compound & space group & case & experiment & theory & remark & result \\
\hline
Al2 B1 Ga1 P4 & P3m1 & - & - & hybrid DFT (HSE06) & - & theoretical direct band gap 1.547 eV \\
Te2 Zr1 & R-3m & at 4.5 GPa & - & HSE06+D3(BJ) & without LO-TO splitting & highest optical phonon frequency at Γ 254 cm^-1 \\
Al1 Hf2 Ti1 & P4/mmm & - & - & MACE-MPA-0 (machine-learned potential) & - & VRH shear modulus G 54.89 GPa; Hill Young's modulus E$_H$ 144.4 GPa; second-order elastic constant C$_{11}$ 171.5 GPa; second-order elastic constant C$_{12}$ 110.8 GPa; second-order elastic constant C$_{13}$ 114.9 GPa; second-order elastic constant C$_{33}$ 154.0 GPa \\
MgAl2Se4 & R-3m & on the lattice of MgAl2S4 & - & r2SCAN+D3(BJ) & - & mean nearest-neighbour distance 2.317 Å; average first-shell bond length around the Se site 2.342 Å \\
La1 Na1 O1 Se1 & P4/nmm & on the lattice of LaAgOSe & - & MS1 & - & theoretical direct band gap 3.500 eV \\
Al2 Co1 Cu1 & Cmme & - & - & MS0 & - & V/N 12.1 Å^3/atom \\
Ti2O & Cmcm & - & Ti2O (hexagonal, P-3m1): density 5 g/cm³ (X-ray density) & DFT (r2SCAN) & - & lattice constant a 2.877 Å; length of lattice vector b 11.24 Å; unit-cell parameter c 4.445 Å; ρ$_{calc}$ 5.162 g/cm^3; mean nearest-neighbour distance 2.091 Å \\
IrPt3 & I4/mmm & - & - & r2SCAN+rVV10 & - & heat of formation 0.07 eV atom⁻¹ \\
F5 Fr2 Rh1 & P4/mmm & - & - & DFT (PBEsol) & - & bulk elastic modulus 25 GPa \\
BaCN2 & R-3m & - & - & DFT (r2SCAN) & - & V/N 20.4 Å^3/atom \\
B1 In1 Ta1 Ti2 & P4/mmm & - & - & TM & - & V/N 16.1 Å^3/atom \\
Ga2Al2As2PSb & P2 & - & - & GFN1-xTB (tight binding) & - & bulk elastic modulus 64 GPa \\